| Crystal | Space group | Case | Theory | Atomic volume [A^3/atom] |
|---|---|---|---|---|
| Ti6SnSb | P-6m2, hexagonal | external pressure of 7.5 GPa | MACE-MPA-0 (machine-learned potential) | 16.8 |
| Na2Pb2Cl3I3 | P-4m2, tetragonal | - | PBE | 42.7 |